Calculated properties

Q: What does r2SCAN+rVV10 give for the band of the Si-O stretch of OH bonded to Si (mixed with the bend of OH bonded to Si; motion of the slab's own bonds; the higher in wavenumber of 2 such; one mode per cell) at the reacting site after the step O-H* + O-HfCl3* → (O)2HfCl2* + HCl (earlier: HfCl4 binds at O-H and loses Cl as HCl) on SiO2 (amorphous, surface OH: 4.1 nm⁻²) (1.5 nm² cell) (remark: not checked against measurements; one small patch, and a learned potential made the glass; the product may have lower forms)?
A: The absolute IR intensity A per cell (E-field perpendicular to the surface) is 35 km/mol.